Calculated properties

lead(II) selenite (PbSeO3), 2D form / TPSS / E_vac − E_CBM: 5.12 eV
ordered Hf0.5Zr0.5Se2, 2D form, +3% uniaxial strain along a shortest lattice vector / DFT (r2SCAN) / E_vac − E_CBM: 5.04 eV